Calculated properties

crystal & space group & case & theory & theoretical lowest direct band-gap energy E_dir [eV] \\
\hline
Pb₂ZrHfO₆ & P4/mmm, No. 123 & on the lattice of Pb2ZrTiO6 & mBJ & 3.442 \\